Crystal	System	Functional	Remark	r(Zn-H) [Å]	Shortest Zn–O bond [Å]	Distance from Zn to its farthest bonded O neighbor [Å]
hydroxylated w-ZnO(0001) with a bridging OH coverage of 5.6 nm⁻²	surface Zn atom (bonded to H and 3 O; 1.1 Å below the adsorbate-free surface's top heavy atom) beside reacted SiH3(NiPr2) (split into C6H16NSi (on O) and H (on Zn)), surface coverage 0.92 nm⁻²	r2SCAN+rVV10	the slab has an unscreened polarization field; other products may be lower	1.59	2.00	2.04